Q: What does r2SCAN give for Y$_3$IrGa$_3$Si$_2$ (space group P$\bar{6}$2m, No. 189)?
A: The nearest neighbours (Ir–Ga) is 2.65 Å, the nearest neighbours (Ga–Si) is 2.70 Å and the nearest neighbours (Y–Ir) is 2.85 Å.

Task: estimate the HSE06 result for La$_3$Pt$_2$Si$_2$N$_3$ (space group I4/mmm, No. 139).
Answer: calculated band gap 0.00 eV

Q: What does HSE06 give for Tl$_2$Co(SO$_4$)$_2$·6H$_2$O (space group P2$_1$/c, No. 14)?
A: The sizes of the largest moments within atomic spheres (Co) is 2.65 μB.

Task: estimate the r2SCAN result for Lu4Al2O9 (space group P21/c).
Answer: r2SCAN gap without the coupling 4.59 eV

Q: What does r2SCAN give for CoNiSb (space group P4/nmm, No. 129)?
A: The nearest neighbours (Co–Ni) is 2.49 Å and the nearest neighbours (Ni–Sb) is 2.61 Å.

Q: What does r2SCAN give for Mg$_5$Rh$_6$Ge (space group Immm, No. 71)?
A: The states at the Fermi level per eV per atom of its element (Rh 4d) is 0.46, the states at the Fermi level per eV per atom of its element (Ge 4s) is 0.031 and the states at the Fermi level per eV per atom of its element (Ge 4p) is 0.32.

Task: estimate the r2SCAN result for NbO$_2$ (space group I4$_1$/amd, No. 141).
Answer: states at the Fermi level 0.24 per eV per atom

Q: What does r2SCAN+rVV10 give for La$_2$SiO$_4$I$_2$ (space group P$\bar{1}$, No. 2)?
A: The mean Bader charge (La) is 2.16 e, the mean Bader charge (Si) is 3.30 e, the mean Bader charge (O) is -1.57 e and the mean Bader charge (I) is -0.67 e.